First-principles data

TlIn3Br8 (C2/m)
functional: r2SCAN+rVV10
mean Bader basin volume V_Bader of Tl: 34.4 Å^3
mean Bader basin volume V_Bader of In: 23.6 Å^3
mean Bader basin volume V_Bader of Br: 39.3 Å^3

triclinic C22H28N4O6 (P-1)
functional: r2SCAN+rVV10
shortest H–N distance: 1.02 angstrom
shortest H–O distance: 1.03 angstrom
shortest C–H distance: 1.08 angstrom
shortest C–O distance: 1.22 angstrom
shortest C–N distance: 1.34 angstrom
nearest-neighbour spacing d(C–C): 1.38 angstrom

K2YSbSe4 (P2/m), 121Sb Mössbauer spectrum
functional: r2SCAN+rVV10
antimony isomer shift referenced to InSb: -8.34 mm/s
Sb quadrupole coupling constant: -0.83 mm/s
Sb-site Vzz: 1.88 ×10²¹ V/m²
asymmetry parameter of the electric field gradient at Sb: 0.65

defect stannite zinc indium selenide
functional: r2SCAN+rVV10
energy above the ground-state hull: 0.0 meV atom⁻¹
cohesive energy: 3.28 eV/atom
D_calc: 5.39 g cm⁻³
lab value: ZnIn2Se4 (defect chalcopyrite, I-4): density 5.44 g/cm³

NiIr2 (C2/m)
functional: r2SCAN
worst-axis ρ0λ: 13.1 ×10⁻¹⁶ Ω m²

triclinic Ag2HF3 (P-1)
functional: r2SCAN
effective hole mass along a direction 16 degrees from the crystallographic b axis: 4.1 m_e
hole effective mass at 21° from the normal to the bc plane: 5.8 m_e
m* of holes at 3° from the normal to (001): 47 m_e

monoclinic Rb2NaAcCl6 (P2_1/c)
functional: r2SCAN+rVV10
average volume per atom: 31.7 Å^3/atom

Na7Al2Sb5 (P21/m)
functional: r2SCAN+rVV10
average Na Bader charge: 0.81 e
average Al Bader charge: 1.62 e
average Sb Bader charge: -1.78 e

monoclinic Tl2NpBr2Cl4 (C2/m)
functional: r2SCAN+U
energy above the ground-state hull: 8 meV atom⁻¹
D_calc: 5.31 g cm⁻³

hcp Cu (P63/mmc)
functional: r2SCAN
D(EF): 0.31 per eV per atom

orthorhombic La2Rh2Ag (Immm)
functional: r2SCAN
worst-axis ρ0λ: 20.8 ×10⁻¹⁶ Ω m²

hexagonal Sm3AgSiS7 (P6_3)
functional: r2SCAN
bulk modulus divided by modulus of rigidity: 1.96
longitudinal sound velocity: 4.86 km s⁻¹
shear wave velocity: 2.68 km s⁻¹
average speed of sound: 2.98 km s⁻¹
T_Debye: 319 K
minimum lattice thermal conductivity: 0.74 W/m-K

Rh2Cu3Zn3 (Pmmm)
functional: r2SCAN
average Rh Bader charge: -0.54 e
average Cu Bader charge: 0.02 e
average Zn Bader charge: 0.34 e

Ta2NbIn (P4/mmm)
functional: r2SCAN
optical dielectric constant (real part, 633 nm): 4.5
imaginary relative permittivity (2nk) at 633 nm: 26

Ag2CO3 (C2/c)
functional: r2SCAN+rVV10 shifted to the HSE06 gap
n(589 nm) at 14° from c: 1.89
refractive index at 589 nm in a direction 24° from the a axis: 2.08
refractive index n along [010] at λ = 589 nm: 2.10

Ag4TiS4 (I-42m)
functional: r2SCAN
effective mass of electrons: 1.40 m_e

Pt4AuSe8 (F-43m)
functional: r2SCAN
mean Bader basin volume V_Bader of Pt: 18.2 Å^3
mean Bader basin volume V_Bader of Au: 28.0 Å^3
mean Bader basin volume V_Bader of Se: 24.9 Å^3

Rb3CaZn2F9 (P-3m1)
functional: r2SCAN
electron eff. mass (ab plane): 0.50 m_e
electron effective mass along the c axis: 0.58 m_e

triclinic Ba3Ga3N5 (P-1)
functional: r2SCAN
bulk modulus divided by modulus of rigidity: 2.40
longitudinal sound velocity: 4.85 km s⁻¹
shear wave velocity: 2.51 km s⁻¹
average speed of sound: 2.81 km s⁻¹
T_Debye: 326 K
minimum lattice thermal conductivity: 0.83 W/m-K

FeV(PO4)2(OH)2 (P-1)
functional: r2SCAN+U
formation energy from the elements: -2.06 eV/atom

tetragonal ordered Y3In0.75Al0.25 (P4/mmm)
functional: r2SCAN
stiffness matrix element C11: 85.4 GPa
stiffness matrix element C12: 30.8 GPa
stiffness matrix element C13: 30.8 GPa
stiffness matrix element C33: 85.2 GPa
stiffness matrix element C44: 34.4 GPa
stiffness matrix element C66: 34.5 GPa

Ba3Sr5MnTi7O24 (Cm)
functional: r2SCAN+U
effective mass of electrons: 3.10 m_e

tetragonal YPt2GeSi (P4/nmm)
functional: r2SCAN
C_abs/V of a small sphere in water (400–700 nm): 22 μm²/μm³
C_abs/V of a small sphere in water (700–1350 nm): 6.3 μm²/μm³

orthorhombic LaMgRh (Pnma)
functional: r2SCAN
C_abs/V of a small sphere in water (400–700 nm): 14 μm²/μm³
C_abs/V of a small sphere in water (700–1350 nm): 6.3 μm²/μm³